Computed values

* zinc blende gallium monoarsenide (space group F-43m, No. 216), potassium atom occupying a gallium lattice site (KGa): DD-RSH-CAM (remark: not converged with the cell's size; spin-orbit coupling matters here, and is left out; a charge may not be stable) transition level above valence band (0/-1) 0.59 eV, transition level below conduction band (0/-1) 0.98 eV
* free-standing phosphorene monolayer with C at one P site: rev-vdW-DF2 (remark: such values missed their lab check) transition level above valence band (0/-1) 0.68 eV, transition level below conduction band (0/-1) 0.10 eV, transition level relative to the vacuum level (0/-1) -4.47 eV
* beta-gallium sesquioxide (space group C2/m, No. 12), lithium in an interstitial position (Li_i): r2SCAN with HSE06 band edges + a hydrogenic model with r2SCAN's band mass (remark: a lower state may be missing; the host's gap may be too narrow) transition level above valence band (+1/0) 4.17 eV, transition level below conduction band (+1/0) 0.03 eV
* wurtzite indium mononitride, zirconium atom occupying an indium lattice site (ZrIn): HSE06 + a hydrogenic model with r2SCAN's band mass (remark: an unsure finite-size correction; less sure for a partly filled d or f shell; this method missed its lab check) transition level above valence band (+1/0) 0.68 eV, transition level below conduction band (+1/0) 0.00 eV
* Se adatom on a freestanding GaSe monolayer: r2SCAN+rVV10 with spin–orbit coupling (remark: the same atoms are lower as another defect; such values missed their lab check) transition level above valence band (+1/0) -0.02 eV, transition level below conduction band (+1/0) 2.59 eV, transition level relative to the vacuum level (+1/0) -6.08 eV, transition level above valence band (0/-1) 2.57 eV, transition level below conduction band (0/-1) 0.00 eV, transition level relative to the vacuum level (0/-1) -3.49 eV
* zinc blende gallium monophosphide, molybdenum atom occupying a gallium lattice site (MoGa): r2SCAN with HSE06 band edges (remark: less sure for a partly filled d or f shell) transition level above valence band (+1/0) 0.95 eV, transition level below conduction band (+1/0) 1.31 eV, transition level above valence band (0/-1) 1.39 eV, transition level below conduction band (0/-1) 0.87 eV
* 4H-carborundum, silver atom occupying a silicon lattice site (AgSi), Si(h) site, total magnetization 3 μ_B (q = 0) and 2 μ_B (q = -1): r²SCAN (remark: the spin is unsure; this method missed its lab check) transition level above valence band (0/-1) 1.17 eV, transition level below conduction band (0/-1) 1.43 eV
* S_Zr defect in a free-standing 1T-ZrS2 monolayer: dielectric-dependent range-separated hybrid r2SCAN (remark: an unsure charge correction; such values missed their lab check) transition level above valence band (+2/0) 0.57 eV, transition level below conduction band (+2/0) 2.29 eV, transition level relative to the vacuum level (+2/0) -6.93 eV
* an adatom of S on free-standing monolayer h-BN: rev-vdW-DF2 (remark: such values missed their lab check) transition level above valence band (0/-1) 2.92 eV, transition level relative to the vacuum level (0/-1) -3.06 eV
* β-trisilicon tetranitride, oxygen in an interstitial position (O_i): HSE (remark: a lower state may be missing; a charge may not be stable; the carriers may be the host's own; the host's gap may be too narrow; this method missed its lab check) transition level above valence band (+2/+1) 0.01 eV, transition level below conduction band (+2/+1) 5.76 eV, transition level above valence band (+1/0) 0.07 eV, transition level below conduction band (+1/0) 5.69 eV
* monoclinic HfO2 (space group P21/c), Rh on Hf's site, in its lowest form at each charge: DD-r2SCAN (remark: not checked against measurements) transition level above valence band (0/-1) 2.21 eV, pressure coefficient of the transition level's height above the valence band (0/-1) 20 meV/GPa, pressure coefficient of the transition level's depth below the conduction band (0/-1) -13 meV/GPa
* wurtzite aluminium nitride (space group P6_3mc, No. 186), silicon in an interstitial position (Si_i): G₀W₀@r2SCAN + r2SCAN relaxation energies (remark: a lower state may be missing; the guest may have taken a host atom's site; an unsure finite-size correction; the host's gap may be too narrow; not converged with the cell's size; not checked against measurements) transition level above valence band (+4/+2) 2.47 eV
* diamond-cubic germanium (space group Fd-3m, No. 227), copper substitutional (CuGe), net spin moment: 2 μB for charge -1, 1 μB for charge -2: HSE (remark: the spin is unsure) transition level above valence band (-1/-2) 0.36 eV, transition level below conduction band (-1/-2) 0.44 eV; vs measured: Ge (Fd-3m): defect level above the valence band 0.33 eV (for Cu, acceptor, second of three levels), defect level below the conduction band 0.26 eV (for Cu, substitutional acceptor, 2-/3-, Hall vs temperature)
* N on O's site in amorphous InGaZnO4 of low density (5.53 g/cm³), at an O site originally bonded to Ga at 1.90 Å, In at 2.25 Å, In at 2.25 Å, In at 2.32 Å: r²SCAN (remark: a learned potential made the glass; not checked against measurements, and a related check on crystals missed; one site in one model) transition level above valence band (+1/-1) 0.72 eV
* interstitial Tl in organosilicate glass (SiCOH) with CH2 making up a quarter of the inter-silicon bridges, most stable site in each amorphous cell, cell-averaged: DD-PBE0 on r2SCAN geometries (remark: not checked against measurements; the glass is a bond-switching model; a charge between them is left out, as it didn't stay on the guest) transition level above valence band (+3/+1) 1.86 eV
* Dy2O3 (space group Ia-3), Mo on Dy's site, on the 8a site with 6 O neighbours at a mean 2.28 Å: HSE (remark: less sure for a partly filled d or f shell; the host's gap may be too narrow) transition level above valence band (+3/+2) 1.85 eV, transition level below conduction band (+3/+2) 3.62 eV, transition level above valence band (+2/+1) 2.62 eV, transition level below conduction band (+2/+1) 2.85 eV, transition level above valence band (+1/0) 3.28 eV, transition level below conduction band (+1/0) 2.19 eV
* zinc blende ZnSe, lithium atom occupying a zinc lattice site (LiZn): HSE06 + a hydrogenic model with r2SCAN's band mass (remark: the host's gap may be too narrow; not checked against measurements) transition level above valence band (0/-1) 0.11 eV, transition level below conduction band (0/-1) 2.31 eV; vs measured: ZnSe (F-43m): defect level above the valence band 114 meV (for Li, acceptor), defect level above the valence band 115 meV (for Li, shallow substitutional acceptor)
* zinc blende aluminium antimonide, ruthenium atom occupying an aluminum lattice site (RuAl): r2SCAN+rVV10 with HSE06 band edges (remark: spin-orbit coupling matters here, and is left out; less sure for a partly filled d or f shell) transition level above valence band (+1/0) 0.69 eV, transition level below conduction band (+1/0) 1.06 eV
* an adatom of Al on free-standing monolayer 2H-WS2: rev-vdW-DF2 (remark: a shallow level, mostly set by the cell's size; depends on the cell's size; such values missed their lab check) transition level above valence band (+1/0) 1.38 eV, transition level below conduction band (+1/0) 0.48 eV, transition level relative to the vacuum level (+1/0) -4.55 eV
* Ni_Mo in free-standing monolayer 2H-MoS2: r2SCAN+rVV10 with spin–orbit coupling (remark: such values missed their lab check) transition level above valence band (+1/0) 0.14 eV, transition level below conduction band (+1/0) 1.58 eV, transition level relative to the vacuum level (+1/0) -5.98 eV, transition level above valence band (0/-1) 1.23 eV, transition level below conduction band (0/-1) 0.49 eV, transition level relative to the vacuum level (0/-1) -4.89 eV
* zirconium(IV) oxide (space group P4_2/nmc, No. 137), phosphorus atom occupying a zirconium lattice site (PZr): HSE (remark: the host's gap may be too narrow; this method missed its lab check) transition level above valence band (+1/-1) 4.53 eV, transition level below conduction band (+1/-1) 1.21 eV
* tetragonal PbTiO3 (space group P4mm), Y on Pb's site: HSE (remark: the host's gap is unsure; this method missed its lab check) transition level above valence band (+1/0) 2.84 eV, transition level below conduction band (+1/0) 0.31 eV
* ZnTe (space group F-43m), interstitial N: DD-RSH-CAM (remark: a lower state may be missing; spin-orbit coupling matters here, and is left out; this method missed its lab check) transition level above valence band (+1/0) 0.44 eV, transition level below conduction band (+1/0) 2.36 eV, transition level above valence band (0/-1) 1.42 eV, transition level below conduction band (0/-1) 1.39 eV, transition level above valence band (-1/-3) 2.31 eV, transition level below conduction band (-1/-3) 0.50 eV
* cubic gallium(III) antimonide, carbon in an interstitial position (C_i): r2SCAN+rVV10 with HSE06 band edges (remark: an unsure finite-size correction; a lower state may be missing; spin-orbit coupling matters here, and is left out; not converged with the cell's size) transition level above valence band (+1/0) 0.15 eV, transition level below conduction band (+1/0) 0.73 eV, transition level above valence band (0/-1) 0.65 eV, transition level below conduction band (0/-1) 0.23 eV